Simulation summary

Compound	Symmetry	Theory	Enthalpy of formation [eV atom⁻¹]
F8OPSb	P2_1/c, #14	r²SCAN+rVV10	-2.6
CuSe2Y3	C2/m, #12	r2SCAN meta-GGA	-1.4